the reactant complex of the gas-phase reaction MoOCl4 + Si(NH2)(OSiH3)3 → MoO(NHSi(OSiH3)3)Cl3 + HCl, singlet; second reactant: a molecular model of an amino group on oxide; surface modeled: silicon oxynitride by PBE0-D3(BJ)//ωB97X-D3(BJ) (remark: not checked against measurements) -> 298 K enthalpy referenced to the isolated reactants -81.1 kJ mol⁻¹
encounter complex in the gas-phase addition reaction of MoO2F2 with HCHO yielding Mo(HCOO)(OH)F2, singlet by PBE0-D3(BJ)//ωB97X-D3(BJ) (remark: not checked against measurements) -> 298 K enthalpy referenced to the isolated reactants -39.3 kJ mol⁻¹
an intermediate of the gas-phase ligand exchange InF3 + Al(CH3)2Cl → InClF2 + Al(CH3)2F, singlet, with both the old and the new bonds by PBE0-D3(BJ)//ωB97X-D3(BJ) (remark: not checked against measurements) -> 298 K enthalpy referenced to the isolated reactants -204.8 kJ mol⁻¹
the reactant complex of the gas-phase ligand exchange VOCl3 + Al(CH3)3 → VO(CH3)Cl2 + Al(CH3)2Cl, singlet by r²SCAN-D4//ωB97X-D3(BJ) (remark: not checked against measurements) -> 298 K enthalpy referenced to the isolated reactants -41.3 kJ mol⁻¹
an intermediate of the gas-phase ligand exchange Cu(iPr-amd) + Al(CH3)2Cl → CuCl + Al(iPr-amd)(CH3)2, singlet, with both the old and the new bonds; iPr-amd: N,N'-diisopropylacetamidinate by PBE0-D3(BJ)//ωB97X-D3(BJ) (remark: not checked against measurements) -> 298 K enthalpy referenced to the isolated reactants -245.8 kJ mol⁻¹
intermediate (IM) formed from HfCl4 and SiF2 en route to the insertion product Hf(SiClF2)Cl3 in the gas phase, singlet, with both the old and the new bonds by r²SCAN-D4//ωB97X-D3(BJ) (remark: not checked against measurements) -> 298 K enthalpy referenced to the isolated reactants -50.2 kJ mol⁻¹
product complex of the gas-phase ligand exchange CuCl + Al(N(CH3)2)3 → Cu(N(CH3)2) + Al(N(CH3)2)2Cl, singlet by r²SCAN-D4//ωB97X-D3(BJ) (remark: not checked against measurements) -> 298 K enthalpy referenced to the isolated reactants -196.3 kJ mol⁻¹
reactant complex of the gas-phase ligand exchange WH2Cp2 + Zn(C2H5)2 → WH(C2H5)Cp2 + ZnH(C2H5), singlet by PBE0-D3(BJ)//ωB97X-D3(BJ) (remark: not checked against measurements) -> 298 K enthalpy referenced to the isolated reactants -44.0 kJ mol⁻¹
the product complex of the gas-phase abstraction NbBr5 + SiCl3 → NbBr4 + SiBrCl3, doublet by PBE0-D3(BJ)//ωB97X-D3(BJ) (remark: not checked against measurements) -> 298 K enthalpy referenced to the isolated reactants -151.8 kJ mol⁻¹
encounter complex in the gas-phase addition reaction of WOF4 with CH3OH yielding W(CH3O)(OH)F4, singlet by ωB97M-V//ωB97X-D3(BJ) (remark: not checked against measurements) -> 298 K enthalpy referenced to the isolated reactants -45.4 kJ mol⁻¹
the product complex of the gas-phase protolysis Rh(CH2CHCH2)(CO)2 + HCOOH → Rh(HCOO)(CO)2 + CH3CHCH2, singlet by ωB97M-V//ωB97X-D3(BJ) (remark: not checked against measurements) -> 298 K enthalpy referenced to the isolated reactants -49.8 kJ mol⁻¹
reactant complex of the gas-phase reaction Ru(chd)(CO)2 + HOSiH2OSiH2OH → RuH(OSiH2OSiH2OH)(chd)(CO)2, singlet; second reactant: a molecular model of a pair of neighbouring silanols; surface modeled: silica; chd: 1,3-cyclohexadiene by r²SCAN-D4//ωB97X-D3(BJ) (remark: not checked against measurements) -> 298 K enthalpy referenced to the isolated reactants -119.3 kJ mol⁻¹